crystal	space group	method	atomic volume [Å³ per atom]
PtO₂	#60	r2SCAN meta-GGA	11